Relaxed structures from a DFT study of N on C's site at the C core of the 90° Shockley partial in SiC (F-43m)

They can include metastable forms and reference structures, such as a clean host or a free molecule. Learned potentials proposed many of the starting structures, and made any amorphous part.

The defect in the dipole's cell (C287NSi288, charge +1), relaxed in r2SCAN with forces of up to 0.26 eV/Å left:
576
Lattice="15.0888 -15.1411 0.0158 16.9147 15.1411 -0.0209 0 0 12.3218" pbc="T T T"
C 8.44 -7.887 0.011
C 19.138 -7.865 0.006
Si 15.607 -7.255 0.007
Si 20.906 -7.251 0.006
C 15.642 -5.364 0.01
C 20.928 -5.374 0.014
Si 22.697 -4.776 0.023
Si 6.601 -4.695 0.007
Si 12.088 -4.716 0.003
Si 17.427 -4.735 0.011
C 22.749 -2.872 0.027
C 6.525 -2.804 0.003
C 12.192 -2.824 0.004
C 17.525 -2.846 0.013
Si 2.877 -2.195 0.004
Si 14.028 -2.199 0.009
Si 19.311 -2.22 0.015
C 2.616 -0.308 0.026
C 14.285 -0.316 0.011
C 19.544 -0.332 -0.001
Si 16.079 0.323 0.004
Si 6.05 0.363 0.015
C 16.272 2.21 0.007
C 11.069 2.347 -0.004
Si 18.069 2.844 0.007
Si 12.821 2.897 0.005
C 18.15 4.733 0.006
C 23.54 4.672 0.023
C 12.867 4.762 0.009
Si 25.346 5.327 -0.002
Si 14.628 5.375 0.006
Si 19.945 5.356 0.008
C 9.34 7.246 -0.001
C 14.637 7.253 0.004
C 19.966 7.252 0.001
Si 11.107 7.844 0.021
Si 16.401 7.886 -0.002
Si 21.755 7.887 0.003
C 11.088 9.707 0.047
C 16.365 9.773 -0.011
C 21.731 9.788 -0.009
Si 12.834 10.345 0
Si 18.13 10.408 -0.013
Si 10.912 0.501 0.141
Si 23.52 2.748 0.064
Si 24.525 -2.334 0.155
C 25.042 -0.509 0.577
Si 8.81 0.506 1.169
C 26.578 -0.5 1.282
C 9.409 -2.732 1.449
C 13.052 -12.935 1.532
Si 14.817 -12.294 1.541
C 14.738 -10.406 1.544
C 20.031 -10.364 1.531
Si 11.131 -9.803 1.545
Si 16.507 -9.77 1.546
C 11.129 -7.888 1.543
C 16.491 -7.884 1.547
C 21.776 -7.878 1.541
Si 12.929 -7.254 1.547
Si 18.261 -7.25 1.548
C 12.964 -5.353 1.549
C 18.291 -5.368 1.55
C 7.55 -5.299 1.544
Si 9.367 -4.661 1.507
C 3.826 -2.813 1.549
Si 26.967 -2.335 1.538
Si 11.335 -2.152 1.53
C 22.141 -0.381 1.496
Si 18.709 0.317 1.543
Si 30.176 0.314 1.494
C 3.26 2.23 1.529
C 13.644 2.218 1.548
C 18.944 2.202 1.548
C 8.446 2.321 1.468
Si 26.265 2.73 1.539
Si 4.982 2.906 1.515
Si 10.197 2.947 1.528
C 15.494 4.735 1.547
C 20.841 4.708 1.547
C 26.241 4.664 1.53
C 10.218 4.797 1.541
Si 6.696 5.404 1.51
Si 11.989 5.377 1.548
Si 17.272 5.368 1.546
C 22.666 7.249 1.545
C 17.291 7.258 1.54
Si 13.75 7.868 1.546
Si 19.071 7.891 1.539
C 13.719 9.745 1.542
C 19.042 9.786 1.531
Si 15.467 10.392 1.529
Si 20.822 10.431 1.53
C 15.375 12.28 1.511
Si 17.114 12.929 1.513
C 16.887 14.821 1.504
Si 23.545 -7.29 1.551
Si 7.544 -7.231 1.554
C 23.541 -5.436 1.558
Si 20.063 -4.753 1.554
Si 25.295 -4.843 1.62
Si 14.769 -4.731 1.551
C 20.143 -2.868 1.552
C 14.872 -2.838 1.556
Si 21.913 -2.271 1.568
Si 16.683 -2.205 1.554
Si 5.611 -2.144 1.564
C 5.336 -0.256 1.61
C 11.752 -0.299 1.595
C 16.905 -0.318 1.552
Si 3.482 0.344 1.558
Si 13.495 0.328 1.567
C 24.373 2.101 1.644
Si 15.42 2.849 1.55
Si 20.776 2.808 1.551
Si 22.649 5.328 1.564
C 11.991 7.239 1.557
C 25.264 -2.997 1.699
Si 23.898 0.234 1.848
C 9.089 -0.276 2.896
Si 27.417 0.269 2.936
Si 8.6 -2.104 3.022
C 29.285 -0.336 2.989
Si 21.331 0.272 3.043
C 27.245 2.164 3.045
Si 29.036 2.823 3.047
Si 7.576 2.95 3.016
C 7.578 4.805 3.045
Si 14.472 12.915 3.04
C 15.715 -12.926 3.08
Si 17.466 -12.285 3.088
C 12.051 -10.421 3.081
C 17.395 -10.401 3.085
Si 13.836 -9.781 3.083
Si 19.15 -9.759 3.082
C 8.442 -7.884 3.091
C 13.824 -7.886 3.085
C 19.132 -7.886 3.086
Si 15.608 -7.255 3.087
Si 20.895 -7.273 3.085
Si 10.237 -7.23 3.081
C 15.645 -5.365 3.089
C 20.904 -5.414 3.091
C 10.256 -5.303 3.07
Si 22.668 -4.845 3.096
Si 12.08 -4.704 3.089
Si 17.43 -4.735 3.09
Si 6.653 -4.637 3.09
C 22.675 -3.018 3.094
C 27.853 -2.905 3.083
C 12.162 -2.805 3.101
C 17.533 -2.847 3.091
C 6.646 -2.669 3.089
Si 2.87 -2.198 3.082
Si 14.019 -2.192 3.1
Si 19.32 -2.223 3.093
C 2.624 -0.307 3.08
C 14.287 -0.308 3.125
C 19.538 -0.333 3.08
Si 0.825 0.324 3.059
Si 10.861 0.348 3.096
Si 16.089 0.325 3.108
C 11.012 2.238 3.064
C 16.279 2.212 3.091
C 21.653 2.157 3.107
C 5.821 2.353 3.067
Si 18.077 2.845 3.09
Si 12.787 2.853 3.082
C 12.846 4.732 3.087
C 18.156 4.736 3.086
C 23.544 4.68 3.122
Si 25.351 5.33 3.079
Si 9.341 5.402 3.076
Si 14.617 5.36 3.086
Si 19.953 5.359 3.088
C 14.631 7.242 3.084
C 9.337 7.257 3.084
C 19.977 7.263 3.079
Si 11.109 7.843 3.1
Si 16.397 7.881 3.079
Si 21.771 7.905 3.081
C 11.094 9.697 3.121
C 16.363 9.769 3.07
C 21.763 9.828 3.071
Si 12.832 10.353 3.084
Si 18.127 10.405 3.068
C 18.029 12.295 3.055
Si 6.013 0.503 3.212
Si 23.529 2.759 3.178
Si 24.359 -2.352 3.252
C 23.849 -0.516 3.705
Si 8.105 0.513 4.253
C 22.317 -0.499 4.422
C 26.752 -0.382 4.508
C 13.04 -12.938 4.608
Si 14.812 -12.299 4.619
C 14.735 -10.408 4.624
C 20.029 -10.361 4.631
Si 11.152 -9.777 4.622
Si 16.505 -9.773 4.626
C 11.141 -7.872 4.619
C 16.49 -7.886 4.627
C 21.778 -7.877 4.625
Si 18.259 -7.253 4.626
Si 23.546 -7.281 4.641
Si 7.544 -7.23 4.632
Si 12.937 -7.247 4.624
C 12.973 -5.351 4.624
C 18.289 -5.373 4.63
C 23.545 -5.424 4.648
C 7.549 -5.301 4.629
Si 20.061 -4.765 4.63
Si 9.364 -4.662 4.622
Si 14.776 -4.729 4.629
C 20.139 -2.889 4.633
C 3.808 -2.832 4.618
C 14.887 -2.84 4.632
C 9.401 -2.735 4.62
Si 21.909 -2.327 4.619
Si 26.969 -2.276 4.609
Si 16.699 -2.204 4.634
Si 5.576 -2.145 4.625
C 16.942 -0.318 4.64
Si 3.419 0.336 4.641
Si 18.746 0.317 4.628
Si 30.162 0.311 4.553
C 3.253 2.23 4.618
C 13.632 2.221 4.628
C 18.948 2.205 4.633
C 8.435 2.323 4.552
Si 15.417 2.848 4.628
Si 20.772 2.82 4.633
Si 26.343 2.812 4.621
Si 4.978 2.911 4.619
Si 10.191 2.904 4.602
C 15.491 4.734 4.627
C 20.84 4.718 4.632
C 26.281 4.713 4.612
C 10.213 4.771 4.613
Si 22.646 5.344 4.644
Si 6.698 5.403 4.596
Si 11.983 5.367 4.627
Si 17.272 5.366 4.625
C 11.989 7.231 4.635
C 17.29 7.255 4.62
C 22.664 7.259 4.626
Si 13.75 7.863 4.623
Si 19.07 7.885 4.619
C 13.721 9.738 4.617
C 19.039 9.779 4.609
Si 15.467 10.394 4.607
Si 20.816 10.421 4.609
C 15.375 12.285 4.587
Si 17.116 12.931 4.591
C 16.893 14.824 4.572
Si 25.306 -4.833 4.674
C 25.286 -2.98 4.718
Si 11.293 -2.154 4.655
C 5.164 -0.282 4.679
C 11.57 -0.268 4.701
Si 13.429 0.34 4.659
C 24.561 2.142 4.724
Si 25.012 0.26 4.898
C 7.824 -0.283 5.962
Si 27.585 0.265 6.044
C 10.273 -5.327 6.15
C 27.858 -2.923 6.143
Si 8.319 -2.137 6.093
C 19.656 -0.337 6.134
C 29.371 -0.34 6.106
Si 21.535 0.267 6.088
C 27.273 2.158 6.147
C 5.872 2.259 6.144
Si 29.05 2.833 6.141
Si 7.586 2.937 6.104
C 7.577 4.794 6.131
C 16.365 9.774 6.15
Si 18.13 10.409 6.148
C 18.033 12.298 6.137
Si 14.482 12.906 6.126
C 15.709 -12.926 6.163
Si 17.459 -12.283 6.168
C 12.056 -10.413 6.164
C 17.395 -10.395 6.167
Si 13.84 -9.775 6.166
Si 19.148 -9.74 6.164
C 8.444 -7.879 6.172
C 13.825 -7.881 6.166
C 19.138 -7.865 6.167
Si 15.611 -7.252 6.168
Si 20.907 -7.251 6.166
Si 10.243 -7.237 6.161
C 15.648 -5.361 6.171
C 20.93 -5.375 6.174
Si 22.701 -4.782 6.188
Si 6.601 -4.694 6.168
Si 12.091 -4.714 6.164
Si 17.436 -4.732 6.171
C 22.76 -2.891 6.193
C 6.524 -2.803 6.164
C 12.195 -2.822 6.165
C 17.546 -2.842 6.174
Si 2.877 -2.195 6.166
Si 14.033 -2.197 6.171
Si 19.346 -2.22 6.169
C 2.617 -0.308 6.187
C 14.293 -0.313 6.174
Si 0.814 0.323 6.155
Si 16.092 0.325 6.167
Si 6.049 0.363 6.176
C 16.277 2.212 6.169
C 21.697 2.158 6.153
C 11.067 2.348 6.157
Si 18.077 2.844 6.168
Si 23.549 2.769 6.209
Si 12.82 2.899 6.166
C 18.153 4.733 6.168
C 23.551 4.686 6.181
C 12.866 4.764 6.169
Si 25.354 5.337 6.156
Si 9.342 5.391 6.152
Si 14.627 5.377 6.167
Si 19.949 5.351 6.171
C 9.338 7.249 6.164
C 19.968 7.249 6.164
C 14.637 7.254 6.165
Si 11.108 7.843 6.175
Si 16.401 7.887 6.159
Si 21.756 7.888 6.164
C 11.09 9.702 6.193
C 21.732 9.788 6.153
Si 12.835 10.347 6.153
Si 24.536 -2.333 6.301
Si 10.91 0.503 6.303
C 25.088 -0.514 6.676
Si 8.808 0.507 7.33
C 26.612 -0.504 7.428
C 9.409 -2.732 7.61
C 8.446 2.321 7.629
C 13.053 -12.935 7.695
Si 14.817 -12.293 7.704
C 14.74 -10.404 7.706
C 20.031 -10.362 7.693
Si 11.136 -9.799 7.705
Si 16.508 -9.768 7.707
C 11.132 -7.884 7.704
C 16.494 -7.881 7.708
C 21.776 -7.873 7.704
Si 12.932 -7.251 7.707
Si 23.544 -7.284 7.719
Si 7.545 -7.23 7.715
Si 18.265 -7.246 7.708
C 12.968 -5.351 7.71
C 18.299 -5.362 7.712
C 23.542 -5.425 7.733
C 7.55 -5.298 7.705
Si 9.367 -4.66 7.668
Si 14.774 -4.728 7.711
Si 20.073 -4.745 7.714
C 20.168 -2.859 7.718
C 3.825 -2.813 7.711
C 14.881 -2.835 7.715
Si 21.945 -2.257 7.728
Si 26.987 -2.34 7.685
Si 11.336 -2.151 7.69
Si 16.698 -2.202 7.711
Si 5.611 -2.144 7.726
C 22.222 -0.372 7.741
C 16.94 -0.316 7.701
Si 3.481 0.345 7.72
Si 13.495 0.329 7.726
Si 18.766 0.314 7.683
Si 30.18 0.313 7.655
C 3.26 2.231 7.691
C 13.644 2.22 7.707
C 18.961 2.199 7.703
Si 26.281 2.74 7.692
Si 20.795 2.795 7.711
Si 4.982 2.907 7.676
Si 10.197 2.948 7.689
Si 15.421 2.851 7.709
C 15.494 4.737 7.707
C 20.849 4.7 7.712
C 26.248 4.671 7.69
C 10.218 4.798 7.703
Si 22.654 5.329 7.723
Si 6.696 5.407 7.672
Si 11.988 5.378 7.708
Si 17.272 5.369 7.706
C 11.99 7.241 7.716
C 22.668 7.25 7.706
C 17.29 7.259 7.701
Si 13.749 7.869 7.705
Si 19.071 7.89 7.7
C 13.717 9.747 7.7
C 19.042 9.786 7.692
Si 15.467 10.393 7.689
Si 20.822 10.431 7.691
C 15.375 12.28 7.672
Si 17.114 12.93 7.675
C 16.89 14.822 7.67
Si 25.307 -4.862 7.766
C 25.294 -3.029 7.826
C 5.336 -0.256 7.772
C 11.752 -0.298 7.754
C 24.395 2.123 7.793
Si 24.027 0.265 7.928
C 9.089 -0.276 9.056
Si 27.411 0.262 9.08
C 15.716 -12.925 9.243
Si 17.467 -12.283 9.25
C 12.05 -10.423 9.243
C 17.397 -10.397 9.247
Si 13.836 -9.781 9.245
Si 19.152 -9.754 9.243
C 13.824 -7.886 9.246
C 19.137 -7.877 9.248
Si 15.61 -7.255 9.248
Si 20.901 -7.261 9.248
Si 10.237 -7.23 9.241
C 15.648 -5.364 9.249
C 10.257 -5.303 9.23
Si 12.08 -4.704 9.249
C 27.856 -2.909 9.244
C 6.646 -2.67 9.25
Si 2.869 -2.198 9.244
Si 8.599 -2.104 9.182
C 2.624 -0.306 9.243
C 19.557 -0.33 9.242
C 29.279 -0.337 9.153
Si 0.825 0.324 9.222
C 11.012 2.238 9.224
C 16.281 2.212 9.246
C 27.24 2.158 9.208
C 5.821 2.354 9.228
Si 18.079 2.843 9.243
Si 29.036 2.82 9.209
Si 12.786 2.854 9.242
Si 7.576 2.95 9.177
C 12.845 4.734 9.247
C 18.157 4.735 9.244
C 7.579 4.806 9.206
Si 25.352 5.329 9.238
Si 9.341 5.402 9.238
Si 14.617 5.361 9.246
Si 19.953 5.358 9.246
C 14.63 7.243 9.245
C 9.338 7.257 9.247
C 19.977 7.262 9.239
Si 16.397 7.881 9.24
Si 21.771 7.904 9.242
C 16.361 9.769 9.231
C 21.763 9.827 9.232
Si 12.834 10.35 9.245
Si 18.126 10.406 9.229
C 18.027 12.295 9.217
Si 14.473 12.914 9.202
C 8.442 -7.886 9.252
C 20.915 -5.391 9.258
Si 22.678 -4.81 9.273
Si 17.433 -4.733 9.251
Si 6.652 -4.638 9.251
C 22.7 -2.935 9.291
C 12.163 -2.805 9.26
C 17.539 -2.844 9.252
Si 14.021 -2.191 9.256
Si 19.327 -2.219 9.254
C 14.291 -0.308 9.278
Si 10.861 0.348 9.256
Si 16.095 0.325 9.254
Si 21.359 0.265 9.271
C 21.665 2.139 9.292
Si 23.53 2.757 9.335
C 23.546 4.675 9.283
Si 11.11 7.841 9.262
C 11.096 9.694 9.284
Si 24.455 -2.404 9.375
Si 6.013 0.503 9.374
C 24.376 -0.55 9.596
Si 8.105 0.513 10.413
C 26.733 -0.401 10.665
Si 30.155 0.311 10.713
C 8.436 2.323 10.712
C 16.888 14.824 10.735
C 13.038 -12.939 10.771
Si 14.811 -12.299 10.781
C 14.735 -10.408 10.786
C 20.03 -10.359 10.792
Si 11.148 -9.783 10.784
Si 16.505 -9.772 10.787
C 11.138 -7.876 10.78
C 16.49 -7.885 10.789
C 21.779 -7.873 10.787
Si 18.26 -7.25 10.788
Si 23.546 -7.28 10.802
Si 7.543 -7.233 10.793
Si 12.935 -7.249 10.785
C 12.97 -5.353 10.784
C 18.289 -5.369 10.793
C 23.547 -5.419 10.812
C 7.549 -5.303 10.79
Si 20.06 -4.755 10.797
Si 25.311 -4.844 10.846
Si 9.364 -4.664 10.782
Si 14.773 -4.731 10.789
C 20.138 -2.878 10.802
C 3.808 -2.832 10.779
C 14.882 -2.842 10.79
C 9.401 -2.735 10.78
Si 21.893 -2.266 10.814
Si 26.978 -2.298 10.78
Si 11.293 -2.154 10.815
Si 16.69 -2.205 10.791
Si 5.576 -2.145 10.786
N 21.974 -0.481 10.771
C 5.164 -0.282 10.84
C 16.924 -0.319 10.791
Si 3.42 0.337 10.802
Si 13.43 0.339 10.814
Si 18.715 0.317 10.783
C 3.254 2.231 10.779
C 13.633 2.22 10.787
C 18.939 2.205 10.789
Si 15.418 2.846 10.785
Si 20.759 2.824 10.798
Si 26.337 2.803 10.782
Si 4.978 2.912 10.78
Si 10.192 2.903 10.762
C 15.491 4.733 10.786
C 20.835 4.719 10.792
C 26.273 4.703 10.774
C 10.214 4.769 10.773
Si 22.643 5.338 10.805
Si 6.698 5.404 10.757
Si 11.983 5.367 10.79
Si 17.271 5.365 10.784
C 11.989 7.233 10.799
C 17.289 7.254 10.78
C 22.663 7.255 10.786
Si 13.75 7.863 10.786
Si 19.069 7.886 10.779
C 13.719 9.739 10.782
C 19.038 9.779 10.769
Si 15.466 10.394 10.769
Si 20.816 10.421 10.77
C 15.372 12.285 10.751
Si 17.114 12.931 10.753
C 25.294 -2.995 10.896
C 11.571 -0.269 10.859
C 24.534 2.129 10.89
Si 24.971 0.283 11.112
C 7.825 -0.283 12.123
Si 27.561 0.269 12.231
C 15.709 -12.926 12.323
Si 17.459 -12.283 12.329
C 12.052 -10.417 12.325
C 17.395 -10.396 12.328
Si 13.837 -9.778 12.327
Si 19.148 -9.74 12.325
C 13.822 -7.884 12.327
Si 10.239 -7.242 12.322
C 10.27 -5.33 12.31
C 27.854 -2.923 12.319
Si 8.319 -2.138 12.254
C 29.35 -0.341 12.265
Si 0.813 0.323 12.315
Si 21.359 0.263 12.287
C 21.658 2.142 12.311
C 27.262 2.154 12.309
C 5.873 2.258 12.304
Si 29.046 2.831 12.302
Si 7.586 2.936 12.264
C 7.578 4.793 12.291
Si 9.343 5.388 12.312
C 18.033 12.298 12.298
Si 14.477 12.903 12.292
